scalar-relativistic CCSD(T) gives an isolated pair of neutral Be and I atoms (lowest electronic state found, classical scattering by the repulsive part of the potential, by centre-of-mass energy) (remark: not checked against measurements; the basis may hold a barely bound electron too tightly) a momentum-transfer cross section at 3000 eV of 0.256 Å².

scalar-relativistic PBE0 predicts that an isolated system of one neutral nickel atom and one neutral yttrium atom (lowest electronic state found, classical scattering by the repulsive part of the potential, by centre-of-mass energy) (remark: not checked against measurements) has a momentum-transfer cross section at 100 eV of 3.65 Å², a momentum-transfer cross section at 300 eV of 2.35 Å², a momentum-transfer cross section at 1000 eV of 1.36 Å² and a momentum-transfer cross section at 3000 eV of 0.713 Å².

scalar-relativistic CCSD(T) gives an isolated system of one neutral magnesium atom and one neutral bromine atom (lowest electronic state found, classical scattering by the repulsive part of the potential, by centre-of-mass energy) (remark: not checked against measurements) a momentum-transfer cross section at 100 eV of 3.35 Å².

scalar-relativistic ωB97M-V predicts that an isolated system of one neutral beryllium atom and one neutral rubidium atom (lowest electronic state found, classical scattering by the repulsive part of the potential, by centre-of-mass energy) (remark: not checked against measurements) has a momentum-transfer cross section at 100 eV of 2.44 Å², a momentum-transfer cross section at 300 eV of 1.21 Å², a momentum-transfer cross section at 1000 eV of 0.507 Å² and a momentum-transfer cross section at 3000 eV of 0.193 Å².

scalar-relativistic PBE0 predicts that an isolated system of one neutral manganese atom and one neutral iodine atom (lowest electronic state found, classical scattering by the repulsive part of the potential, by centre-of-mass energy) (remark: not checked against measurements) has a momentum-transfer cross section at 100 eV of 4.62 Å², a momentum-transfer cross section at 300 eV of 2.86 Å², a momentum-transfer cross section at 1000 eV of 1.50 Å² and a momentum-transfer cross section at 3000 eV of 0.787 Å².

scalar-relativistic CCSD(T) predicts that an isolated system of one neutral cobalt atom and one neutral yttrium atom (lowest electronic state found, classical scattering by the repulsive part of the potential, by centre-of-mass energy) (remark: not checked against measurements; less sure, as one determinant describes the pair poorly) has a momentum-transfer cross section at 100 eV of 3.57 Å², a momentum-transfer cross section at 300 eV of 2.33 Å², a momentum-transfer cross section at 1000 eV of 1.35 Å² and a momentum-transfer cross section at 3000 eV of 0.701 Å².

scalar-relativistic CCSD(T) gives an isolated system of one neutral technetium atom and one neutral cesium atom (lowest electronic state found, classical scattering by the repulsive part of the potential, by centre-of-mass energy) (remark: not checked against measurements) a momentum-transfer cross section at 100 eV of 5.55 Å², a momentum-transfer cross section at 300 eV of 3.57 Å², a momentum-transfer cross section at 1000 eV of 1.98 Å² and a momentum-transfer cross section at 3000 eV of 1.07 Å².

scalar-relativistic MP2 predicts that an isolated pair of neutral Cd and In atoms (lowest electronic state found, classical scattering by the repulsive part of the potential, by centre-of-mass energy) (remark: not checked against measurements; less sure, as one determinant describes the pair poorly) has a momentum-transfer cross section at 300 eV of 3.55 Å².

scalar-relativistic LDA predicts that an isolated system of one neutral fluorine atom and one neutral titanium atom (lowest electronic state found, classical scattering by the repulsive part of the potential, by centre-of-mass energy) (remark: not checked against measurements) has a momentum-transfer cross section at 100 eV of 2.11 Å², a momentum-transfer cross section at 300 eV of 1.24 Å², a momentum-transfer cross section at 1000 eV of 0.611 Å² and a momentum-transfer cross section at 3000 eV of 0.254 Å².

scalar-relativistic PBE0 predicts that an isolated system of one neutral iron atom and one neutral zirconium atom (lowest electronic state found, classical scattering by the repulsive part of the potential, by centre-of-mass energy) (remark: not checked against measurements) has a momentum-transfer cross section at 100 eV of 3.50 Å², a momentum-transfer cross section at 300 eV of 2.31 Å², a momentum-transfer cross section at 1000 eV of 1.34 Å² and a momentum-transfer cross section at 3000 eV of 0.697 Å².

scalar-relativistic CCSD(T) gives an isolated system of one neutral nickel atom and one neutral cadmium atom (lowest electronic state found, classical scattering by the repulsive part of the potential, by centre-of-mass energy) (remark: not checked against measurements; less sure, as one determinant describes the pair poorly) a momentum-transfer cross section at 100 eV of 4.31 Å² and a momentum-transfer cross section at 300 eV of 2.69 Å².

scalar-relativistic ωB97M-V predicts that an isolated system of one neutral niobium atom and one neutral molybdenum atom (lowest electronic state found, classical scattering by the repulsive part of the potential, by centre-of-mass energy) (remark: not checked against measurements) has a momentum-transfer cross section at 100 eV of 4.36 Å², a momentum-transfer cross section at 300 eV of 2.97 Å², a momentum-transfer cross section at 1000 eV of 1.72 Å² and a momentum-transfer cross section at 3000 eV of 0.904 Å².

scalar-relativistic r2SCAN gives an isolated system of one neutral calcium atom and one neutral platinum atom (lowest electronic state found, classical scattering by the repulsive part of the potential, by centre-of-mass energy) (remark: not checked against measurements) a momentum-transfer cross section at 100 eV of 4.18 Å², a momentum-transfer cross section at 300 eV of 2.69 Å², a momentum-transfer cross section at 1000 eV of 1.52 Å² and a momentum-transfer cross section at 3000 eV of 0.802 Å².

scalar-relativistic PBE0 predicts that an isolated system of one neutral sulfur atom and one neutral tin atom (lowest electronic state found, classical scattering by the repulsive part of the potential, by centre-of-mass energy) (remark: not checked against measurements) has a momentum-transfer cross section at 100 eV of 4.13 Å², a momentum-transfer cross section at 300 eV of 2.48 Å², a momentum-transfer cross section at 1000 eV of 1.31 Å² and a momentum-transfer cross section at 3000 eV of 0.630 Å².

scalar-relativistic Hartree-Fock gives an isolated pair of neutral Al and S atoms (lowest electronic state found, classical scattering by the repulsive part of the potential, by centre-of-mass energy) (remark: not checked against measurements) a momentum-transfer cross section at 100 eV of 2.92 Å², a momentum-transfer cross section at 300 eV of 1.52 Å², a momentum-transfer cross section at 1000 eV of 0.700 Å² and a momentum-transfer cross section at 3000 eV of 0.281 Å².

scalar-relativistic MP2 predicts that an isolated pair of neutral B and Cs atoms (lowest electronic state found, classical scattering by the repulsive part of the potential, by centre-of-mass energy) (remark: not checked against measurements; the basis may hold a barely bound electron too tightly) has a momentum-transfer cross section at 1000 eV of 0.742 Å² and a momentum-transfer cross section at 3000 eV of 0.309 Å².

scalar-relativistic CCSD(T) gives an isolated system of one neutral aluminum atom and one neutral xenon atom (lowest electronic state found, classical scattering by the repulsive part of the potential, by centre-of-mass energy) (remark: not checked against measurements) a momentum-transfer cross section at 100 eV of 4.49 Å² and a momentum-transfer cross section at 300 eV of 2.50 Å².

scalar-relativistic CCSD(T) predicts that an isolated system of one neutral hydrogen atom and one neutral cobalt atom (lowest electronic state found, classical scattering by the repulsive part of the potential, by centre-of-mass energy) (remark: not checked against measurements; less sure, as one determinant describes the pair poorly) has a momentum-transfer cross section at 100 eV of 0.724 Å², a momentum-transfer cross section at 300 eV of 0.344 Å², a momentum-transfer cross section at 1000 eV of 0.122 Å² and a momentum-transfer cross section at 3000 eV of 0.0358 Å².

scalar-relativistic PBE0 gives an isolated system of one neutral iron atom and one neutral bismuth atom (lowest electronic state found, classical scattering by the repulsive part of the potential, by centre-of-mass energy) (remark: not checked against measurements) a momentum-transfer cross section at 100 eV of 4.86 Å², a momentum-transfer cross section at 300 eV of 3.06 Å², a momentum-transfer cross section at 1000 eV of 1.69 Å² and a momentum-transfer cross section at 3000 eV of 0.927 Å².

scalar-relativistic Hartree-Fock gives an isolated pair of neutral Kr and Sb atoms (lowest electronic state found, classical scattering by the repulsive part of the potential, by centre-of-mass energy) (remark: not checked against measurements) a momentum-transfer cross section at 100 eV of 5.46 Å², a momentum-transfer cross section at 300 eV of 3.31 Å², a momentum-transfer cross section at 1000 eV of 1.82 Å² and a momentum-transfer cross section at 3000 eV of 0.946 Å².

scalar-relativistic MP2 gives an isolated system of one neutral beryllium atom and one neutral fluorine atom (lowest electronic state found, classical scattering by the repulsive part of the potential, by centre-of-mass energy) (remark: not checked against measurements) a momentum-transfer cross section at 100 eV of 1.15 Å², a momentum-transfer cross section at 300 eV of 0.528 Å², a momentum-transfer cross section at 1000 eV of 0.177 Å² and a momentum-transfer cross section at 3000 eV of 0.0559 Å².

scalar-relativistic PBE0 gives an isolated system of one neutral titanium atom and one neutral arsenic atom (lowest electronic state found, classical scattering by the repulsive part of the potential, by centre-of-mass energy) (remark: not checked against measurements) a momentum-transfer cross section at 100 eV of 3.80 Å², a momentum-transfer cross section at 300 eV of 2.30 Å², a momentum-transfer cross section at 1000 eV of 1.14 Å² and a momentum-transfer cross section at 3000 eV of 0.576 Å².

scalar-relativistic CCSD(T) predicts that an isolated pair of neutral Ba and Au atoms (lowest electronic state found, classical scattering by the repulsive part of the potential, by centre-of-mass energy) (remark: not checked against measurements) has a momentum-transfer cross section at 100 eV of 5.87 Å², a momentum-transfer cross section at 300 eV of 3.91 Å², a momentum-transfer cross section at 1000 eV of 2.31 Å² and a momentum-transfer cross section at 3000 eV of 1.30 Å².

scalar-relativistic CCSD(T) predicts that an isolated system of one neutral bromine atom and one neutral ruthenium atom (lowest electronic state found, classical scattering by the repulsive part of the potential, by centre-of-mass energy) (remark: not checked against measurements) has a momentum-transfer cross section at 100 eV of 4.55 Å², a momentum-transfer cross section at 300 eV of 2.95 Å², a momentum-transfer cross section at 1000 eV of 1.61 Å² and a momentum-transfer cross section at 3000 eV of 0.843 Å².

scalar-relativistic MP2 gives an isolated system of one neutral indium atom and one neutral tungsten atom (lowest electronic state found, classical scattering by the repulsive part of the potential, by centre-of-mass energy) (remark: not checked against measurements; less sure, as one determinant describes the pair poorly) a momentum-transfer cross section at 100 eV of 5.49 Å² and a momentum-transfer cross section at 300 eV of 3.52 Å².

scalar-relativistic PBE0 predicts that an isolated system of one neutral manganese atom and one neutral ruthenium atom (lowest electronic state found, classical scattering by the repulsive part of the potential, by centre-of-mass energy) (remark: not checked against measurements) has a momentum-transfer cross section at 100 eV of 3.58 Å², a momentum-transfer cross section at 300 eV of 2.34 Å², a momentum-transfer cross section at 1000 eV of 1.35 Å² and a momentum-transfer cross section at 3000 eV of 0.719 Å².

scalar-relativistic PBE0 gives an isolated system of one neutral calcium atom and one neutral silver atom (lowest electronic state found, classical scattering by the repulsive part of the potential, by centre-of-mass energy) (remark: not checked against measurements) a momentum-transfer cross section at 100 eV of 4.07 Å², a momentum-transfer cross section at 300 eV of 2.49 Å², a momentum-transfer cross section at 1000 eV of 1.36 Å² and a momentum-transfer cross section at 3000 eV of 0.682 Å².

scalar-relativistic MP2 predicts that an isolated system of one neutral tellurium atom and one neutral hafnium atom (lowest electronic state found, classical scattering by the repulsive part of the potential, by centre-of-mass energy) (remark: not checked against measurements) has a momentum-transfer cross section at 100 eV of 5.69 Å².

scalar-relativistic LDA gives an isolated system of one neutral vanadium atom and one neutral iridium atom (lowest electronic state found, classical scattering by the repulsive part of the potential, by centre-of-mass energy) (remark: not checked against measurements) a momentum-transfer cross section at 100 eV of 3.91 Å², a momentum-transfer cross section at 300 eV of 2.62 Å², a momentum-transfer cross section at 1000 eV of 1.53 Å² and a momentum-transfer cross section at 3000 eV of 0.836 Å².

scalar-relativistic CCSD(T) predicts that an isolated pair of neutral Mo and Tl atoms (lowest electronic state found, classical scattering by the repulsive part of the potential, by centre-of-mass energy) (remark: not checked against measurements) has a momentum-transfer cross section at 100 eV of 5.68 Å².

scalar-relativistic ωB97M-V predicts that an isolated system of one neutral sulfur atom and one neutral copper atom (lowest electronic state found, classical scattering by the repulsive part of the potential, by centre-of-mass energy) (remark: not checked against measurements) has a momentum-transfer cross section at 100 eV of 2.92 Å², a momentum-transfer cross section at 300 eV of 1.77 Å², a momentum-transfer cross section at 1000 eV of 0.939 Å² and a momentum-transfer cross section at 3000 eV of 0.443 Å².

scalar-relativistic Hartree-Fock gives an isolated system of one neutral magnesium atom and one neutral mercury atom (lowest electronic state found, classical scattering by the repulsive part of the potential, by centre-of-mass energy) (remark: not checked against measurements) a momentum-transfer cross section at 100 eV of 4.06 Å², a momentum-transfer cross section at 300 eV of 2.45 Å², a momentum-transfer cross section at 1000 eV of 1.25 Å² and a momentum-transfer cross section at 3000 eV of 0.624 Å².